- non-crystalline In-Zn oxide of metal composition In:Zn = 2:1, O atom (bonded to 3 In and 1 Zn; 2.97 Å from the defect) at two interstitial H from a split H2 (charge 0; as one H on metal and a hydroxyl; the metals nearest to either H are Zn at 1.8 Å, In at 2.0 Å, Zn at 2.5 Å, In at 2.6 Å and In at 2.6 Å): HSE06 on r2SCAN geometries (remark: such values missed their lab check; a learned potential made the glass) ¹⁷O quadrupolar coupling constant C_Q -2.38 MHz
- amorphous In-Zn oxide (In:Zn = 1:5), O atom (bonded to 4 Zn; 2.64 Å from the defect) at an O vacancy with one H 3.5 Å away (charge -1; as H on metal; the missing O was bonded to 1 In and 3 Zn; the metals nearest to the vacant site are In at 1.6 Å, Zn at 1.9 Å, Zn at 2.6 Å, Zn at 2.6 Å and Zn at 3.0 Å): HSE06 on r2SCAN geometries (remark: such values missed their lab check; a learned potential made the glass; metals trap two of the electrons, and in HSE06 such forms are almost never as stable as charge +1; includes a lasting rearrangement of the glass) ¹⁷O quadrupolar coupling constant C_Q 2.18 MHz
- amorphous In-Ga oxide (In:Ga = 1:1), O atom (bonded to 2 In and 1 Ga; 3.05 Å from the defect) at interstitial H (charge +1; as a hydroxyl; nearest metals Ga at 2.3 Å, Ga at 2.5 Å, In at 2.7 Å, In at 2.8 Å and Ga at 3.3 Å): r²SCAN (remark: such values missed their lab check; a learned potential made the glass; includes a lasting rearrangement of the glass) ¹⁷O quadrupolar coupling constant C_Q 5.50 MHz, asymmetry parameter of the nuclear quadrupole interaction 0.41
- non-crystalline Ga-Zn oxide of metal composition Ga:Zn = 2:1, O atom (bonded to 3 Ga; 2.82 Å from the defect) at an O vacancy with one H 3.6 Å away (charge -1; as H on metal; the missing O was bonded to 2 Ga and 1 Zn; the metals nearest to the vacant site are Ga at 1.5 Å, Ga at 1.6 Å, Zn at 2.1 Å, Ga at 3.2 Å and Ga at 3.2 Å): HSE06 on r2SCAN geometries (remark: such values missed their lab check; a learned potential made the glass; metals trap two of the electrons; includes a lasting rearrangement of the glass) ¹⁷O quadrupolar coupling constant C_Q 6.44 MHz
- amorphous In-Ga-Zn-O (In:Ga:Zn = 1:2:1), O atom (bonded to 1 In, 2 Ga and 1 Zn; 2.98 Å from the defect) at interstitial H (charge +1; as a hydroxyl; nearest metals Ga at 2.4 Å, Ga at 2.5 Å, Zn at 2.9 Å, In at 3.1 Å and Ga at 3.2 Å): HSE06 on r2SCAN geometries (remark: such values missed their lab check; a learned potential made the glass; the sign means little, as η is near 1) ¹⁷O quadrupolar coupling constant C_Q -1.40 MHz
- amorphous In-Ga-Zn oxide (In:Ga:Zn = 4:1:1), O atom (bonded to 2 In and 1 Ga; 3.20 Å from the defect) at an O vacancy with one H 3.5 Å away (charge -1; as H on metal; the missing O was bonded to 2 In and 1 Ga; the metals nearest to the vacant site are In at 1.7 Å, In at 1.8 Å, In at 2.1 Å, In at 3.0 Å and In at 3.6 Å): LAK on r2SCAN geometries (remark: such values missed their lab check; a learned potential made the glass; it may ionize in a larger cell; metals trap two of the electrons, and in HSE06 such forms are almost never as stable as charge +1) ¹⁷O quadrupolar coupling constant C_Q 4.24 MHz
- amorphous In-Ga-Zn-O (In:Ga:Zn = 10:1:1), O atom (bonded to 3 In at 2.02 to 2.18 Å), defect-free, quenched sample 5: HSE06 on r2SCAN geometries (remark: such values missed their lab check; a learned potential made the glass) ¹⁷O quadrupolar coupling constant C_Q 2.54 MHz
- non-crystalline In-Ga oxide of metal composition In:Ga = 1:2, O atom (bonded to 2 In and 1 Ga at 1.79 to 2.23 Å), defect-free, quenched sample 4: r²SCAN (remark: such values missed their lab check; a learned potential made the glass) ¹⁷O quadrupolar coupling constant C_Q 5.33 MHz, asymmetry parameter of the nuclear quadrupole interaction 0.47
- amorphous In-Ga-Zn-O (In:Ga:Zn = 1:3:6), O atom (bonded to 1 Ga and 3 Zn; 2.95 Å from the defect) at interstitial H (charge -1; as a hydroxyl; nearest metals Zn at 2.3 Å, Zn at 2.3 Å, Zn at 2.6 Å, Zn at 2.7 Å and In at 2.8 Å): HSE06 on r2SCAN geometries (remark: such values missed their lab check; a learned potential made the glass; metals trap two of the electrons, and in HSE06 such forms are almost never as stable as charge +1) ¹⁷O quadrupolar coupling constant C_Q -1.70 MHz
- amorphous In-Ga-Zn oxide (In:Ga:Zn = 3:2:1), O atom (bonded to 2 In and 2 Ga; 2.36 Å from the defect) at interstitial H (charge +1; as a hydroxyl; nearest metals Ga at 2.4 Å, In at 2.6 Å, Ga at 2.7 Å, Ga at 2.7 Å and In at 3.2 Å): LAK on r2SCAN geometries (remark: such values missed their lab check; a learned potential made the glass) ¹⁷O quadrupolar coupling constant C_Q -1.93 MHz
- amorphous In-Ga-Zn-O (In:Ga:Zn = 1:1:4), O atom (bonded to 1 In and 3 Zn; 2.73 Å from the defect) at an O vacancy holding one H (charge -1; as H on metal; the missing O was bonded to 1 In and 3 Zn; nearest metals Zn at 1.7 Å, Zn at 1.9 Å, Zn at 2.0 Å, In at 2.4 Å and Zn at 3.6 Å): LAK on r2SCAN geometries (remark: such values missed their lab check; a learned potential made the glass; it may ionize in a larger cell; metals trap two of the electrons, and in HSE06 such forms are almost never as stable as charge +1; includes a lasting rearrangement of the glass) ¹⁷O quadrupolar coupling constant C_Q 3.64 MHz
- amorphous In-Ga oxide (In:Ga = 1:5), O atom (bonded to 3 Ga; 2.42 Å from the defect) (the lower in coupling of 2 such) at an O vacancy with two H 4.2 and 7.2 Å away (charge +2; as one H on metal and a hydroxyl; the missing O was bonded to 3 Ga; the metals nearest to the vacant site are Ga at 1.9 Å, Ga at 2.2 Å, Ga at 2.3 Å, Ga at 3.0 Å and Ga at 3.0 Å): LAK on r2SCAN geometries (remark: such values missed their lab check; a learned potential made the glass) ¹⁷O quadrupolar coupling constant C_Q 5.06 MHz
- amorphous In-Ga-Zn oxide (In:Ga:Zn = 3:1:1), O atom (bonded to 2 In and 2 Zn; 3.52 Å from the defect) at an O vacancy (charge +2; the missing O was bonded to 2 In and 2 Zn; nearest metals Zn at 2.1 Å, In at 2.2 Å, In at 2.4 Å, Zn at 3.1 Å and In at 3.8 Å): r²SCAN (remark: such values missed their lab check; a learned potential made the glass) ¹⁷O quadrupolar coupling constant C_Q 4.20 MHz, asymmetry parameter of the nuclear quadrupole interaction 0.84
- non-crystalline In-Ga oxide of metal composition In:Ga = 3:1, O atom (bonded to 4 In; 3.47 Å from the defect) at an O vacancy holding one H (charge -1; as H on metal; the missing O was bonded to 3 In and 1 Ga; nearest metals In at 2.1 Å, In at 2.2 Å, Ga at 2.5 Å, In at 2.7 Å and In at 3.6 Å): HSE06 on r2SCAN geometries (remark: such values missed their lab check; a learned potential made the glass; it may ionize in a larger cell; metals trap two of the electrons, and in HSE06 such forms are almost never as stable as charge +1) ¹⁷O quadrupolar coupling constant C_Q -1.08 MHz
- non-crystalline Ga-Zn oxide of metal composition Ga:Zn = 1:2, O atom (bonded to 4 Zn at 1.92 to 2.07 Å), defect-free, quenched sample 6: HSE06 on r2SCAN geometries (remark: such values missed their lab check; a learned potential made the glass; the sign means little, as η is near 1) ¹⁷O quadrupolar coupling constant C_Q -1.60 MHz
- non-crystalline In-Zn oxide of metal composition In:Zn = 1:1, O atom (bonded to 3 In and 1 Zn; 2.93 Å from the defect) at an O vacancy with one H 2.3 Å away (charge -1; as H on metal; the missing O was bonded to 1 In and 3 Zn; the metals nearest to the vacant site are In at 1.5 Å, Zn at 1.7 Å, Zn at 1.9 Å, Zn at 2.4 Å and Zn at 3.4 Å): HSE06 on r2SCAN geometries (remark: such values missed their lab check; a learned potential made the glass; it may ionize in a larger cell; metals trap two of the electrons, and in HSE06 such forms are almost never as stable as charge +1) ¹⁷O quadrupolar coupling constant C_Q 3.14 MHz
- amorphous In-Zn oxide (In:Zn = 5:1), O atom (bonded to 3 In and 1 Zn at 2.07 to 2.19 Å), defect-free, quenched sample 4: HSE06 on r2SCAN geometries (remark: such values missed their lab check; a learned potential made the glass) ¹⁷O quadrupolar coupling constant C_Q 2.03 MHz
- amorphous Ga2O3, O atom (bonded to 3 Ga at 1.83 to 1.89 Å) (the 2nd highest in coupling of 3 such), defect-free, quenched sample 6: HSE06 on r2SCAN geometries (remark: such values missed their lab check; a learned potential made the glass) ¹⁷O quadrupolar coupling constant C_Q 6.47 MHz
- amorphous In-Ga-Zn-O (In:Ga:Zn = 2:1:3), O atom (bonded to 1 In, 1 Ga and 2 Zn; 2.81 Å from the defect) at an O vacancy (charge 0; the missing O was bonded to 2 In and 1 Zn; nearest metals Zn at 1.3 Å, In at 2.1 Å, In at 2.2 Å, Ga at 2.9 Å and Ga at 3.0 Å): r²SCAN (remark: such values missed their lab check; a learned potential made the glass) ¹⁷O quadrupolar coupling constant C_Q 2.07 MHz, asymmetry parameter of the nuclear quadrupole interaction 0.25
- amorphous In-Ga-Zn-O (In:Ga:Zn = 2:3:1), O atom (bonded to 1 In, 1 Ga and 2 Zn; 1.61 Å from the defect) at interstitial H (charge +1; as a hydroxyl; nearest metals Zn at 2.3 Å, Zn at 2.4 Å, Ga at 2.4 Å, Ga at 2.5 Å and In at 3.0 Å): HSE06 on r2SCAN geometries (remark: such values missed their lab check; a learned potential made the glass) ¹⁷O quadrupolar coupling constant C_Q 2.44 MHz
- non-crystalline Ga-Zn oxide of metal composition Ga:Zn = 5:1, O atom (bonded to 3 Ga; 2.77 Å from the defect) at an O vacancy holding one H (charge +1; as H on metal; the missing O was bonded to 3 Ga; nearest metals Ga at 1.9 Å, Ga at 2.0 Å, Ga at 2.1 Å, Ga at 3.0 Å and Ga at 3.5 Å): LAK on r2SCAN geometries (remark: such values missed their lab check; a learned potential made the glass) ¹⁷O quadrupolar coupling constant C_Q 4.72 MHz
- non-crystalline In-Zn oxide of metal composition In:Zn = 1:2, O atom (neighbours Zn at 1.94 Å (which has 4 O), Zn at 2.06 Å (4 O), Zn at 2.07 Å (4 O), In at 2.19 Å (5 O); 1.76 Å from the defect) at an O vacancy holding one H (charge +1; as H on metal; the missing O was bonded to 2 In and 2 Zn; nearest metals Zn at 1.9 Å, In at 2.0 Å, Zn at 2.3 Å, In at 2.4 Å and Zn at 3.3 Å): LAK on r2SCAN geometries (remark: such values missed their lab check; a learned potential made the glass; the sign means little, as η is near 1) ¹⁷O quadrupolar coupling constant C_Q 2.33 MHz, asymmetry parameter of the nuclear quadrupole interaction 0.88
- amorphous In-Ga-Zn oxide (In:Ga:Zn = 1:4:1), O atom (bonded to 1 In, 2 Ga and 1 Zn; 3.81 Å from the defect) at interstitial H (charge +1; as a hydroxyl; nearest metals Ga at 2.5 Å, Ga at 2.6 Å, Ga at 2.6 Å, Ga at 3.1 Å and Ga at 3.2 Å): HSE06 on r2SCAN geometries (remark: such values missed their lab check; a learned potential made the glass) ¹⁷O quadrupolar coupling constant C_Q 2.33 MHz
- InGaZnO₄ in the amorphous phase, O atom (bonded to 2 In, 1 Ga and 1 Zn; 3.26 Å from the defect) at an O vacancy with one H 2.2 Å away (charge -1; as H on metal; the missing O was bonded to 1 In, 1 Ga and 1 Zn; the metals nearest to the vacant site are In at 1.6 Å, Ga at 1.7 Å, Zn at 2.5 Å, Zn at 2.7 Å and Ga at 3.7 Å): HSE06 on r2SCAN geometries (remark: such values missed their lab check; a learned potential made the glass; metals trap two of the electrons, and in HSE06 such forms are almost never as stable as charge +1) ¹⁷O quadrupolar coupling constant C_Q 3.85 MHz